Computed values

| compound | symmetry | theory | workfunction [eV] |
|---|---|---|---|
| PdAuIn₂(311) slab | Fm-3m, #225 | DFT-r2SCAN | 4.34 |
| LuHf₂N₂(01-18) slab | R-3m, #166 | DFT-r2SCAN | 2.70 |
| Pd₂CuAg(102) slab | P4/mmm, #123 | r2SCAN+rVV10 | 5.00 |
| FeZr₆Br₁₂(3-1-21) slab | R-3, #148 | r2SCAN+rVV10 | 3.63 |